Computed values

* ordered Ga₀.₂₅Al₀.₇₅P in P-43m, point defect Cr_Ga, alloy with ordered site occupancies: DD-RSH-CAM (remark: this method missed its lab check on levels) PL FWHM (300 K, electron capture, initial charge 0) 0.29 eV